First-principles data

- SrMoTeO6 (P312): PBEsol+DMFT largest persistent d-electron local moment in the paramagnet 0.026 μB, max. instantaneous d moment 1.581 μB
- Ba6Ni5O15 (R32): PBEsol+DMFT largest persistent d-electron local moment in the paramagnet 1.923 μB, max. instantaneous d moment 1.950 μB